Simulation summary

rev-vdW-DF2//r²SCAN+rVV10 run on CNMe adsorbed on α-cristobalite SiO2(101) with 4.9 single silanols per nm², coverage 0.61 per nm², intact (remark: the same calculation in r2SCAN+rVV10 missed its lab check) finished: adsorption energy (negative if bound) = -0.63 eV